Computed values

a-InZnO (In:Zn = 5:1), In atom (bonded to 5 O and 1 H; to 5 O without the defect; 2.04 Å from the defect) at interstitial H (charge -1; as H on metal; nearest metals In at 1.9 Å, In at 2.0 Å, In at 2.8 Å, Zn at 3.0 Å and In at 3.2 Å) by r²SCAN (remark: such values missed their lab check, which had only other elements; a learned potential made the glass; usually not the lowest form at this charge; includes a lasting rearrangement of the glass) => quadrupole coupling C_Q of ¹¹⁵In 159 MHz, field-gradient asymmetry η 0.18
a-InGaO (In:Ga = 2:1), In atom (bonded to 6 O; 3.03 Å from the defect) at interstitial H (charge -1; as a hydroxyl; nearest metals In at 2.6 Å, In at 2.6 Å, Ga at 2.8 Å, Ga at 2.9 Å and In at 2.9 Å) by HSE06 on r2SCAN geometries (remark: such values missed their lab check, which had only other elements; a learned potential made the glass; it may ionize in a larger cell; metals trap two of the electrons, and in HSE06 such forms are almost never as stable as charge +1; includes a lasting rearrangement of the glass) => quadrupole coupling C_Q of ¹¹⁵In 279 MHz
amorphous In-Ga oxide (In:Ga = 1:1), In atom (bonded to 5 O at 2.07 to 2.25 Å) (the lower in coupling of 2 such), defect-free, quenched sample 8 by r²SCAN (remark: such values missed their lab check, which had only other elements; a learned potential made the glass; the sign means little, as η is near 1) => quadrupole coupling C_Q of ¹¹⁵In 260 MHz, field-gradient asymmetry η 0.97
amorphous In-Ga-Zn oxide (In:Ga:Zn = 3:2:1), In atom (bonded to 5 O; 3.71 Å from the defect) at an O vacancy (charge +2; the missing O was bonded to 1 In, 1 Ga and 1 Zn; nearest metals Ga at 2.2 Å, In at 2.5 Å, Zn at 2.6 Å, In at 3.1 Å and Ga at 3.5 Å) by LAK on r2SCAN geometries (remark: such values missed their lab check, which had only other elements; a learned potential made the glass) => quadrupole coupling C_Q of ¹¹⁵In -230 MHz
amorphous multicomponent oxide with In, Ga and Zn cations in a mole ratio of 10:1:1, In atom (bonded to 6 O; 3.79 Å from the defect) at two interstitial H from a split H2 (charge 0; as one H on metal and a hydroxyl; the metals nearest to either H are In at 1.9 Å, In at 2.0 Å, In at 2.5 Å, In at 2.6 Å and In at 2.7 Å) by r²SCAN (remark: such values missed their lab check, which had only other elements; a learned potential made the glass) => quadrupole coupling C_Q of ¹¹⁵In 322 MHz, field-gradient asymmetry η 0.26
amorphous In-Zn oxide (In:Zn = 1:1), In atom (bonded to 6 O at 2.08 to 2.26 Å), defect-free, quenched sample 5 by r²SCAN (remark: such values missed their lab check, which had only other elements; a learned potential made the glass) => quadrupole coupling C_Q of ¹¹⁵In -188 MHz, field-gradient asymmetry η 0.55
amorphous In-Zn oxide (In:Zn = 2:1), In atom (bonded to 5 O; 3.05 Å from the defect) at interstitial H (charge -1; as H on metal; nearest metals In at 1.9 Å, In at 2.0 Å, Zn at 2.9 Å, In at 3.1 Å and In at 3.1 Å) by r²SCAN (remark: such values missed their lab check, which had only other elements; a learned potential made the glass; usually not the lowest form at this charge) => quadrupole coupling C_Q of ¹¹⁵In 200 MHz, field-gradient asymmetry η 0.19
amorphous multicomponent oxide with In, Ga and Zn cations in a mole ratio of 1:4:1, In atom (bonded to 5 O; 3.87 Å from the defect) at an O vacancy (charge 0; the missing O was bonded to 3 Ga; nearest metals Ga at 1.4 Å, Ga at 1.7 Å, Ga at 2.4 Å, Ga at 3.5 Å and In at 3.6 Å) by HSE06 on r2SCAN geometries (remark: such values missed their lab check, which had only other elements; a learned potential made the glass) => quadrupole coupling C_Q of ¹¹⁵In 128 MHz
amorphous multicomponent oxide with In, Ga and Zn cations in a mole ratio of 3:1:1, In atom (bonded to 5 O at 2.10 to 2.17 Å), melt-quench model no. 5, without defects by HSE06 on r2SCAN geometries (remark: such values missed their lab check, which had only other elements; a learned potential made the glass) => quadrupole coupling C_Q of ¹¹⁵In 216 MHz